Simulation summary

compound; space group; system; functional; remark; result
wurtzite GaN with compensating vacancies on 4.17% of the cation sites and compensating vacancies on 4.17% of the N sites; -; stress-free, Ga46N46 cell; DFT (PBEsol); not checked against measurements; longitudinal sound speed along c at open circuit 7.35 km/s
perovskite (SrTiO₃)_8 cell with 1 O missing and Y occupying 2 of the Ti positions; -; most favorable arrangement found, P1 symmetry, no external stress; r2SCAN+rVV10; not checked against measurements; "effective coordination number of Ti 4.9; largest displacement of Ti from its ideal site 0.23 Å; mean bond length of Y 2.204 Å; shortest bond of Y 2.141 Å; effective coordination number of Y 5.9; largest displacement of Y from its ideal site 0.15 Å"
gas-phase reaction CHICO → CHCO + I; -; -; ωB97M(2)//PBE0-D3(BJ); -; reaction enthalpy at 298 K 233.5 kJ/mol
α-quartz SiO2; P3221; P on Si's site, charge 0, spin 1/2, about C2 symmetry, nucleus: Si with 4 O at 1.60 to 1.62 Å, 4.5 Å from the atom with the most spin, mean of 2 alike; r2SCAN on HSE06 geometries; "this charge is never the stable one; the isotropic part lacks core polarization"; "isotropic ²⁹Si hyperfine coupling a 0.65 MHz; axial ²⁹Si hyperfine coupling b (A∥ = a + 2b) -0.18 MHz"
gas-phase reaction FeCp(SiH3)(CO)2 → FeCp(SiH3)(CO) + CO; -; -; a collision-limit estimate on ωB97M-V//PBE0-D3(BJ); "not checked against measurements; unsure, as CCSD(T) disagrees; a ground state's spin is unsure"; "log10 of an upper bound on the high-pressure rate constant in s⁻¹ (200 °C) 1.7; log10 of an upper bound on the high-pressure rate constant in s⁻¹ (300 °C) 4.8; log10 of an upper bound on the high-pressure rate constant in s⁻¹ (400 °C) 7.0"
atomic O on the ferromagnetic Co(0001) surface; -; lowest-energy site at a coverage of 2.1 O/nm²; rev-vdW-DF2; -; "largest displacement of a host atom 0.10 Å; strain energy of the host lattice 0.12 eV"
aminated m-HfO₂(001) with 3.8 bridging NH₂/nm² and 3.8 bridging OH/nm²; -; "C atom (in C6H18HfN3; bonded to 3 H and N; one of 6 alike) of the adsorbed product of the step N-H* + Hf(NMe2)4 → N-Hf(NMe2)3* + HNMe2, coverage 0.95 × 10¹⁴ cm⁻²"; PBEsol ΔSCF on r2SCAN+rVV10 geometries; "its lab check passed, but had no case like this; the surface is metastable, as it has a lower form; the product may have lower forms"; core-level C 1s binding energy (from the vacuum level of the adsorbate-free surface, calibrated to one measured line) 289.69 eV
P2O5-SiO2 glass with an atomic ratio Si:P of 8:1 (model composition Si₃₂P₄O₇₄); -; one He atom, bottleneck geometry for a single cell: centre to nearest atom of the empty glass 2.11 Å, ring composition 6 Si and 6 O, shortest guest–glass separation He···O 2.29 Å; r2SCAN on r2SCAN+rVV10 geometries; "not checked against measurements; the glass is a bond-switching model"; "barrier to permeation (highest point of the easiest path through the glass, relative to the free gas) 0.32 eV; barrier to diffusion (highest point of the easiest path through the glass, relative to the lowest site) 0.33 eV"
gaseous SnEt3Cl; -; name: chlorotriethyltin; binary-encounter-Bethe (BEB) theory on Hartree-Fock orbitals with an ωB97M-V threshold; not checked against measurements; "total electron-impact ionization cross section at 10 eV 0.236 Å²; total electron-impact ionization cross section at 12 eV 0.950 Å²; total electron-impact ionization cross section at 15 eV 3.27 Å²; total electron-impact ionization cross section at 20 eV 8.74 Å²; total electron-impact ionization cross section at 30 eV 16.5 Å²; total electron-impact ionization cross section at 50 eV 22.7 Å²"
β-Si₃N₄(0001) with surface group densities of 6.0 nm⁻² for NH₂ and 6.0 nm⁻² for NH; -; "etch step (*N)2TiF2 + H2O(g) → (*N)TiF2(OH) + *NH (H2O breaking the Ti-N back bond; once the site has reacted with 1 HF; Ti in place of the reacting Si atom; the site also has a dative bond to *NH2), computational cell spanning 1.50 nm² in the surface plane"; transition-state theory on RPBE//r2SCAN+rVV10; r2SCAN+rVV10 missed its lab check on barriers; "log10 of the rate of crossing the barrier in s⁻¹ (from the gas at 1 Torr, per free site, 25 °C) -9.8; log10 of the rate of crossing the barrier in s⁻¹ (from the gas at 1 Torr, per free site, 250 °C) -5.0; log10 of the rate of crossing the barrier in s⁻¹ (from the gas at 1 Torr, per free site, 600 °C) -2.3; log10 of the rate constant of crossing the barrier in s⁻¹ (from the adsorbed state, 25 °C) -3.0; log10 of the rate constant of crossing the barrier in s⁻¹ (from the adsorbed state, 250 °C) 3.1"
amorphous InGaZnO4; -; "O atom (bonded to 4 In; 3.18 Å from the defect) at an O vacancy holding one H (charge -1; as H on metal; the missing O was bonded to 1 In and 2 Zn; nearest metals Zn at 1.9 Å, In at 2.2 Å, Zn at 2.4 Å, Ga at 3.0 Å and Zn at 3.5 Å)"; HSE06 on r2SCAN geometries; "such values missed their lab check; a learned potential made the glass; metals trap two of the electrons, and in HSE06 such forms are almost never as stable as charge +1"; quadrupole coupling C_Q of ¹⁷O 4.09 MHz
SiH₃SiH₂ on Cl-precovered Mo(110) (8.9 Cl/nm²); -; 1.12 nm² of surface per periodic cell; rev-vdW-DF2; "this method missed its lab check on clean surfaces; an adsorbed state may be short-lived"; "formation energy (against SiH4(g) and H2(g)) -0.03 eV; change in adsorption energy from the clean surface (positive if weaker) 2.22 eV"
W(110) (clean surface); -; "Mo(CO)6 adsorbed on a full inhibitor layer of bis(dimethylamino)dimethylsilane (bound by SiMe2(NMe2)2 → SiC4H12N* + C2H6N*; 1.3 per nm²), cell footprint 1.48 nm²"; rev-vdW-DF2//r2SCAN+rVV10; "not checked against measurements; it binds more strongly between the inhibitors"; molecular adsorption energy (negative if bound) -0.35 eV
Cu at the coincidence interface of Al(111) with Al2-terminated α-Al2O3(0001); -; solute coverage 1 atom per 0.83 nm², 3:1 coincidence cell, 30° rotation, Al₂O₃ strained 2.8% and 2.8%; DFT (r2SCAN); "this method missed its lab check; an idealized interface, with no sites tried inside the Al2O3; the interface's composition is only metastable; the fracture surfaces are metastable; the conductor would break within itself first"; "Rice-Wang change in the work of separation per solute atom (negative if embrittling) (solute on the Al fracture surface) 0.10 eV; change in the work of separation per area (solute on the Al fracture surface) 0.02 J/m²"
pristine TiN(100); -; "reaction [C2H5O]* + MoOCl4 → Cl* + [C2H5O]MoOCl3 at a full inhibitor layer of ethanol (bound by EtOH → C2H5O* + ½ H2; 6.7 per nm²), cell footprint 1.78 nm²"; r2SCAN+rVV10; not checked against measurements; reaction energy (from the separated reactants to the separated products) -0.51 eV
gas-phase dissociation GeCl2(NHMe2) → GeCl2 + HNMe2; -; -; r2SCAN-D4//ωB97X-D3(BJ); not checked against measurements; bond dissociation energy at 0 K 1.19 eV